ωB97M-V/C-PCM//B3LYP-D4 gives the hydrolytic cleavage by H3O⁺(aq) of the Si–O bond in Si(OH)3-OH (3 additional explicit water molecules, 1 M etchant, associative pathway, not the lowest path found) (remark: this method missed its lab check; probably too high, as the hydronium must stay beside the bond) a Gibbs energy barrier at 25 °C (largest rise from the reactants or any minimum reached first) of 76.7 kJ/mol. ωB97M-V/SMD//B3LYP-D4 gives the aqueous cleavage of the Ge-Si bond of Ge(OSiH3)3-SiH3 (a cluster model of SiGe under its native oxide) by HF (explicit solvation by 3 further H2O, 1 mol/L etchant, second pathway other than the lowest identified, proceeding associatively) (remark: this method missed its lab check; ωB97M-V's barriers for Ge and SiGe are far above those from measured etch rates) a Gibbs energy barrier at 25 °C (largest rise from the reactants or any minimum reached first) of 201.7 kJ/mol. LC-ωPBE-D3(BJ)/SMD//B3LYP-D4 gives H2SO4-mediated Si–O bond hydrolysis in Si(OSiH3)2F–OSiH3 (SiO2 cluster model) in water (extra explicit H2O: 3, etchant: 1 mol/L, preassociated, mechanism: associative) (remark: this method missed its lab check) a Gibbs energy barrier at 25 °C (largest rise from the reactants or any minimum reached first) of 68.8 kJ/mol and a log10 of the Eyring rate per bond in s⁻¹ (25 °C, 1 mol/L of preassociated etchant) of 0.7. LC-ωPBE-D3(BJ)/SMD//B3LYP-D4 gives the aqueous cleavage of the Mo-O bond of MoO2(OH)-OMoO2OH (a cluster model of MoO3) by H3PO4 (3 further explicit waters, etchant at 1 mol/L, a path on which the metal first binds the new group) (remark: this method missed its lab check; the metal has fewer neighbors than in many solids, so may react far more easily than its film; the metal may hold too few waters; ωB97M-V's barriers on metals are below measured ones; forms with a further bridge, which can be much lower, were left out) a Gibbs energy barrier at 25 °C (largest rise from the reactants or any minimum reached first) of 21.4 kJ/mol and a log10 of the Eyring rate per bond in s⁻¹ (25 °C, 1 mol/L of etchant) of 9.0. DLPNO-CCSD(T)/CBS//B3LYP-D4 plus ωB97M-V/SMD solvation predicts that the Si(NH2)(OH)2-OSiH3 + HF2⁻ reaction in water (Si–O cleavage, silicon oxynitride cluster model) (3 additional explicit water molecules, 1 M etchant, associative pathway, not the lowest path found) (remark: this method missed its lab check) has a Gibbs energy barrier at 25 °C (largest rise from the reactants or any minimum reached first) of 75.7 kJ/mol. ωB97M-V/SMD//B3LYP-D4 predicts that Si–N bond rupture upon HCl attack on the silicon nitride model compound Si(NHSiH3)3-NH2 in aqueous media (3 extra explicit H2O, preassociated etchant at 1 mol/L, alternative to the lowest path found, direct route, no adduct) (remark: this method missed its lab check; ωB97M-V's Si-N barriers are far below those from measured etch rates) has a Gibbs energy barrier at 25 °C (largest rise from the reactants or any minimum reached first) of 57.6 kJ/mol. ωB97M-V/SMD//B3LYP-D4 gives H2O2-mediated oxidation of the SiGe model compound Si(GeH3)2(OH)–H at the Si–H bond in water (with 3 extra water molecules treated explicitly, 1 mol L⁻¹ etchant, oxidation via a multistep mechanism) (remark: this method missed its lab check) a Gibbs energy barrier at 25 °C (largest rise from the reactants or any minimum reached first) of 118.0 kJ/mol, a log10 of the Eyring rate per bond in s⁻¹ (25 °C, 1 mol/L of etchant) of -7.9 and a log10 of the second-order Eyring rate constant per bond in L mol⁻¹ s⁻¹ (25 °C, dilute limit) of -7.9. LC-ωPBE-D3(BJ)/SMD//B3LYP-D4 gives the aqueous oxidation of the Si-Si bond of SiH2(OH)-SiH2CH3 (a cluster model of carbon-doped silicon) by H2O2 (with 3 extra explicit solvent waters and 1 molar etchant, an alternative (concerted oxidation) to the lowest-lying pathway found) (remark: this method missed its lab check) a Gibbs energy barrier at 25 °C (largest rise from the reactants or any minimum reached first) of 153.4 kJ/mol. r2SCAN-D4/SMD//B3LYP-D4 predicts that the aqueous cleavage of the Si-B bond of Si(OH)3-BH3⁻ (a cluster model of boron-doped silicon) by water (+3 explicit H2O, pure H2O, direct, no adduct) (remark: this method missed its lab check) has a Gibbs energy barrier at 25 °C (largest rise from the reactants or any minimum reached first) of 111.1 kJ/mol and a log10 of the Eyring rate per bond in s⁻¹ (25 °C, in pure water) of -6.7. ωB97M-V/C-PCM//B3LYP-D4 predicts that the aqueous reaction in which a water molecule, assisted by HF, cleaves the Si-F bond of Si(OH)F2-F (3 extra explicit H2O, [etchant] = 1 M, associative pathway) (remark: this method missed its lab check) has a Gibbs energy barrier at 25 °C (largest rise from the reactants or any minimum reached first, even off the path) of 69.4 kJ/mol and a log10 of the Eyring rate per bond in s⁻¹ (25 °C, 1 mol/L of etchant) of 0.6. ωB97M-V/C-PCM//B3LYP-D4 gives Si–O bond cleavage in Si(OH)3-OH by H2O in the aqueous phase (associative reaction in pure water with 3 more waters included explicitly, alternative to the lowest route found) (remark: this method missed its lab check) a Gibbs energy barrier at 25 °C (largest rise from the reactants or any minimum reached first) of 98.7 kJ/mol. LC-ωPBE-D3(BJ)/SMD//B3LYP-D4 predicts that the aqueous oxidation of the Si-Si bond of Si(OH)3-SiH3 (a cluster model of silicon) by HO2⁻ (no further explicit waters, etchant at 1 mol/L, multistep oxidation) (remark: this method missed its lab check; with so few waters the separated reactants lie too high, so the etchant seems too reactive) has a Gibbs energy barrier at 25 °C (largest rise from the reactants or any minimum reached first) of 44.3 kJ/mol and a log10 of the Eyring rate per bond in s⁻¹ (25 °C, 1 mol/L of etchant) of 5.0. LC-ωPBE-D3(BJ)/SMD//B3LYP-D4 predicts that the aqueous SiF3-H + H2O reaction (Si-H cleavage) (pure water, 3 explicit water molecules added, via the associative pathway) (remark: this method missed its lab check) has a Gibbs energy barrier at 25 °C (largest rise from the reactants or any minimum reached first) of 61.9 kJ/mol and a log10 of the Eyring rate per bond in s⁻¹ (25 °C, in pure water) of 2.0. ωB97M-V/SMD//B3LYP-D4 predicts that the aqueous cleavage of the Si-N bond of Si(NH2)3-NHSiH3 (a cluster model of silicon nitride) by water (helped by H3PO4) (3 further explicit waters, etchant at 1 mol/L, associative path) (remark: this method missed its lab check; probably overstates the barrier, as another protonated group would leave first; ωB97M-V's Si-N barriers are far below those from measured etch rates) has a Gibbs energy barrier at 25 °C (largest rise from the reactants or any minimum reached first, even off the path) of 80.0 kJ/mol and a log10 of the Eyring rate per bond in s⁻¹ (25 °C, 1 mol/L of etchant) of -1.2. ωB97M-V/SMD//B3LYP-D4 gives the aqueous cleavage of the Si-H bond of Si-H on the dimer of a nine-atom cage cut from Si(100) and capped with H (a cluster model of silicon) by HF2⁻ (3 further explicit waters, etchant at 1 mol/L, associative path) (remark: this method missed its lab check) a Gibbs energy barrier at 25 °C (largest rise from the reactants or any minimum reached first) of 111.4 kJ/mol, a log10 of the Eyring rate per bond in s⁻¹ (25 °C, 1 mol/L of etchant) of -6.7 and a log10 of the second-order Eyring rate constant per bond in L mol⁻¹ s⁻¹ (25 °C, dilute limit) of -6.7. LC-ωPBE-D3(BJ)/SMD//B3LYP-D4 predicts that H3PO4-mediated Si–Ge bond hydrolysis in Si(GeH3)(OH)2–GeH3 (SiGe cluster model) in water (3 extra explicit H2O, [etchant] = 1 M, associative pathway) (remark: this method missed its lab check; ωB97M-V's barriers for Ge and SiGe are far above those from measured etch rates) has a Gibbs energy barrier at 25 °C (largest rise from the reactants or any minimum reached first) of 97.6 kJ/mol and a log10 of the Eyring rate per bond in s⁻¹ (25 °C, 1 mol/L of etchant) of -4.3. r2SCAN-D4/SMD//B3LYP-D4 gives the aqueous cleavage of the Si-O bond of SiF3-OSi(CH3)3 (a cluster model of a silylated oxide or low-k film) by F⁻ (3 extra explicit H2O, [etchant] = 1 M, associative pathway) (remark: this method missed its lab check) a Gibbs energy barrier at 25 °C (largest rise from the reactants or any minimum reached first) of 32.9 kJ/mol and a log10 of the Eyring rate per bond in s⁻¹ (25 °C, 1 mol/L of etchant) of 7.0. PBE0-D3(BJ)/SMD//B3LYP-D4 gives B–O bond scission by H3PO4(aq) in the BF2-OSi(OH)3 cluster model of borosilicate glass (3 additional explicit water molecules, 1 M etchant, associative pathway, not the lowest path found) (remark: this method missed its lab check; rough, as a constrained structure stands in for a saddle) a Gibbs energy barrier at 25 °C (largest rise from the reactants or any minimum reached first) of 73.4 kJ/mol. ωB97M-V/C-PCM//B3LYP-D4 gives Si–O bond cleavage at SiF2-O in the SiF2O(SiH2O)2 ring (a cluster model of strained SiO2) by H3PO4 in aqueous solution (3 extra explicit H2O, [etchant] = 1 M, associative pathway) (remark: this method missed its lab check) a Gibbs energy barrier at 25 °C (largest rise from the reactants or any minimum reached first) of 51.4 kJ/mol and a log10 of the Eyring rate per bond in s⁻¹ (25 °C, 1 mol/L of etchant) of 3.8. PBE0-D3(BJ)/SMD//B3LYP-D4 gives the reaction of the TiO2 model cluster Ti(OH)3-OTi(OH)3 with two molecules of HF in water that breaks the Ti–O bond (microsolvated by 3 additional H2O, c(preassociated etchant) = 1 mol/L, entering ligand first adds to the metal center) (remark: this method missed its lab check; the metal has fewer neighbors than in many solids, so may react far more easily than its film; the metal may hold too few waters; ωB97M-V's barriers on metals are below measured ones; forms with a further bridge, which can be much lower, were left out) a Gibbs energy barrier at 25 °C (largest rise from the reactants or any minimum reached first) of 40.8 kJ/mol and a log10 of the Eyring rate per bond in s⁻¹ (25 °C, 1 mol/L of preassociated etchant) of 5.6. PBE0-D3(BJ)/SMD//B3LYP-D4 gives the aqueous cleavage of the Si-O bond of Si(OSiH3)2(OH)-OSiH3 (a cluster model of SiO2) by water (helped by NH4⁺) (3 additional explicit water molecules, 1 M etchant, associative pathway, not the lowest path found) (remark: this method missed its lab check) a Gibbs energy barrier at 25 °C (largest rise from the reactants or any minimum reached first) of 91.1 kJ/mol. ωB97M-V/C-PCM//B3LYP-D4 predicts that Ge–O bond scission in Ge(OH)F2-OGe(OH)3, a molecular model of GeO2, via acidic hydrolysis with H3O⁺ in water (3 additional explicit water molecules, 1 M etchant, associative pathway, not the lowest path found) (remark: this method missed its lab check; probably too high, as the hydronium must stay beside the bond) has a Gibbs energy barrier at 25 °C (largest rise from the reactants or any minimum reached first) of 82.3 kJ/mol. ωB97M-V/SMD//B3LYP-D4 gives H3O⁺-assisted cleavage of the Si–O bond by H3PO4 in water for the Si(OH)2F-OSiH3 cluster model of SiO2 (3 additional explicit water molecules, 1 M preassociated etchant, alternative associative pathway, not the lowest path found) (remark: this method missed its lab check) a Gibbs energy barrier at 25 °C (largest rise from the reactants or any minimum reached first) of 71.1 kJ/mol. r2SCAN-D4/SMD//B3LYP-D4 gives the aqueous cleavage of the Si-C bond of Si(CH2SiH3)F2-CH2SiH3 (a cluster model of SiC or SiCO) by F⁻ (3 further explicit waters, etchant at 1 mol/L, associative path) (remark: this method missed its lab check; B3LYP-D4 and ωB97M-V disagree, so the saddle may be misplaced) a Gibbs energy barrier at 25 °C (largest rise from the reactants or any minimum reached first) of 146.2 kJ/mol and a log10 of the Eyring rate per bond in s⁻¹ (25 °C, 1 mol/L of etchant) of -12.8.